Calculated properties

r2SCAN+SOC run on Sc3TiFe8 (space group R3m, rhombohedral) finished: orbital moment μ_L of Ti for spins parallel to the c axis = -0.020 μB, μ_orb of Ti (spins ∥ a) = -0.020 μB
r2SCAN+SOC run on V4GaAl (space group Cmmm, orthorhombic) finished: MAE/V = 0.018 MJ/m³, E_MAE = 0.0023 meV per magnetic atom
r2SCAN meta-GGA run on NbZr on top of SiO2 (remark: a learned potential made the glass; the effective work function missed its lab check) finished: unrelaxed W_sep = 2.573 J m-2
r2SCAN meta-GGA run on Ni3Pb2Se2 shandite finished: average spin moment per Ni atom including induced moments = 0.10 μB
r2SCAN+U+rVV10 run on Ni(CO3)(O2) (space group P1, triclinic) finished: electron effective mass parallel to the layers = 14 mₑ, electron DOS effective mass = 15 mₑ, conduction-band effective DOS at 300 K = 1.5e+21 cm^-3, energy separation to the next conduction band of the same spin = 0.15 eV, hole mass = 4.0 mₑ, in-plane hole effective mass m*_h,∥ = 2.7 mₑ
HSE06 hybrid DFT run on MgB2C2 (space group Cmce, orthorhombic), boron vacancy defect, site 8f at 0 0.09 0.22 (remark: further charges may be stable) finished: trap level E_t − E_v (3+/2+) = 0.69 eV, trap depth E_c − E_t (3+/2+) = 1.20 eV, trap level E_t − E_v (2+/-) = 0.85 eV, trap depth E_c − E_t (2+/-) = 1.04 eV, trap level E_t − E_v (-/2-) = 1.56 eV, trap depth E_c − E_t (-/2-) = 0.33 eV
r2SCAN meta-GGA run on NiCu4Au (space group C2/m, monoclinic) finished: EFG V_zz (Au) = -9.84 ×10²¹ V/m², η_Q(Au) = 0.58
r2SCAN+U with HSE06's shift run on a-Al32.3La9.7O48.2N9.9 (remark: a learned potential made the glass) finished: computed optical band gap E_g from the Tauc plot = 4.749 eV, refractive index at 633 nm = 1.851
r2SCAN+SOC run on HfFeSi (space group Pnma, orthorhombic) finished: orbital moment μ_L of Hf for b-axis magnetisation = -0.032 μB, orbital moment μ_L of Si for b-axis magnetisation = -0.003 μB, μ_orb of Hf (spins ∥ a) = -0.031 μB, μ_orb of Fe (spins ∥ a) = 0.092 μB, μ_orb of Si (spins ∥ a) = -0.001 μB
r2SCAN+SOC run on FeAgGa (space group P4/nmm) finished: orbital moment μ_L of Fe for spins parallel to the c axis = 0.047 μB, orbital moment μ_L of Ga for spins parallel to the c axis = -0.002 μB, μ_orb of Fe (spins ∥ a) = 0.049 μB, μ_orb of Ga (spins ∥ a) = -0.002 μB
r2SCAN+SOC run on Ti2NiB2 (space group Cmmm) finished: local orbital moment on Ni with [1 −0.04 0] as the spin quantisation axis = 0.023 μB, local orbital moment on Ni with [0.46 1 0] as the spin quantisation axis = 0.018 μB
r2SCAN+rVV10 run on La3AuGeSe7 (space group P63, hexagonal) finished: EFG V_zz (Au) = 34.9 ×10²¹ V/m², η_Q(Au) = 0.00
r2SCAN meta-GGA run on V6AuSn (space group Amm2, orthorhombic), 197Au Mössbauer spectroscopy finished: nuclear quadrupole splitting of Au = -0.16 mm/s, EFG V_zz (Au) = -1.55 ×10²¹ V/m², η_Q(Au) = 0.05
r2SCAN meta-GGA run on Hf3IrGa3 (space group Cmcm), 193Ir Mössbauer spectrum finished: nuclear quadrupole splitting of Ir = -1.91 mm/s, EFG V_zz (Ir) = -12.3 ×10²¹ V/m², η_Q(Ir) = 0.11
r2SCAN meta-GGA run on Sr2MgIr2 (space group Immm) finished: EFG V_zz (Ir) = -16.4 ×10²¹ V/m², η_Q(Ir) = 0.64, unsigned quadrupole coupling constant (QCC) of Ir = 324 MHz, max. NQR freq. (Ir) = 173 MHz
r2SCAN+SOC run on MnRu2 (space group C2/m) finished: local orbital moment on Mn with [0.11 1 0.28] as the spin quantisation axis = 0.031 μB, local orbital moment on Mn with [0.14 1 −0.85] as the spin quantisation axis = 0.028 μB
r2SCAN+SOC run on ScCr2Ga4 (space group I4/mmm) finished: orbital moment μ_L of Cr for spins parallel to the c axis = -0.011 μB, μ_orb of Cr (spins ∥ a) = -0.015 μB
r2SCAN+SOC run on ZrFeCoSn (space group F-43m, cubic) finished: orbital moment μ_L of Fe for spins parallel to the c axis = 0.041 μB, μ_orb of Fe (spins ∥ a) = 0.046 μB
r2SCAN meta-GGA run on Ca2SnN (space group P21/m, monoclinic) finished: convex hull distance ΔE_hull = 64 meV atom⁻¹, cohesive energy per atom = 3.87 eV atom⁻¹, density of states at the Fermi level = 0.18 per eV per atom, bare electronic specific heat coefficient γ = 1.68 mJ/(mol K²), density ρ = 3.86 g cm⁻³, E_form (SOC) = -0.821 eV atom⁻¹
r2SCAN meta-GGA run on La4Pd9Al24 (space group P-1, triclinic) finished: number of interstitial electrons per formula unit = 2.05
r2SCAN with HSE06 band edges run on Ba3Y2O6 (space group I4/mmm, tetragonal), barium vacancy defect, site 4e at 0 0 0.18, in the growth that favours it most (remark: further charges may be stable) finished: formation energy in the +2 charge state with the Fermi level at the valence band maximum = 3.61 eV
r2SCAN with HSE06 band edges run on AgAlO2 (space group Pna21, orthorhombic), silicon substitutional on aluminum, in equilibrium with the phases into which the crystal would decompose (remark: further charges may be stable) finished: formation energy in the 0 charge state with the Fermi level at the valence band maximum = 0.99 eV
r2SCAN meta-GGA run on Ca3Mg2Au3 (space group P63/mcm, hexagonal) finished: EFG V_zz (Au) = 21.2 ×10²¹ V/m², η_Q(Au) = 0.22, unsigned quadrupole coupling constant (QCC) of Au = 281 MHz, max. NQR freq. (Au) = 142 MHz
r2SCAN+rVV10 run on cubic Laves phase YPt2 (100) with an orthorhombic ZrPtGe (100) overlayer (remark: the work of separation and contact potential missed their lab checks) finished: interfacial work of separation = 3.43 J m-2, Φ(ZrPtGe) − Φ(YPt2) = 0.50 eV
HSE06 hybrid DFT run on α-quartz SiO2 (space group P3221, trigonal), aluminum–carbon defect pair (Al_Si–C_O) (remark: Al_Si–C_O(0) is lower with its parts further apart) finished: binding energy for neutral pair from neutral constituents (positive if bound) = 1.93 eV
r2SCAN meta-GGA run on In4Sn3O12 (space group P1, triclinic), neutral tin vacancy defect, site 1a at 0.79 0.37 0.72, Sn-rich finished: E_form = 9.3 eV
r2SCAN+SOC run on MgFe2Rh3 (space group P4/mmm, tetragonal) finished: μ_orb of Fe (spins ∥ a) = 0.059 μB
r2SCAN+SOC run on Sn3O4 (space group Pbam, orthorhombic) (remark: The undoped crystal's own electrons and holes change the coefficient by 10 μV/K or more up to 10¹⁸ per cm³ at 900 K, and the second set's often at heavier doping and lower temperature too. Those values hang on the gap, and on giving electrons and holes the same relaxation time. r2SCAN usually makes a gap too narrow. HSE06 gives these bands a gap of 1.77 eV) finished: intrinsic b-axis thermopower at 600 K = -179 μV K⁻¹
r2SCAN meta-GGA run on SrPt2ZnAl (space group I-4m2, tetragonal) finished: EFG V_zz (Pt) = -17.8 ×10²¹ V/m², η_Q(Pt) = 0.18
r2SCAN+SOC run on FePd6Cu5 (space group Cmmm, orthorhombic) finished: orbital moment μ_L of Fe for spins parallel to the c axis = 0.057 μB, μ_orb of Fe (spins ∥ a) = 0.057 μB
r2SCAN+SOC run on PtS4F (space group P-1, triclinic) finished: S (undoped, second-best conducting axis, 900 K) = -25 μV K⁻¹
r2SCAN+SOC run on SrFeRuGe2 (space group I-4m2, tetragonal) finished: orbital moment μ_L of Fe for spins parallel to the c axis = 0.061 μB, orbital moment μ_L of Ru for spins parallel to the c axis = -0.015 μB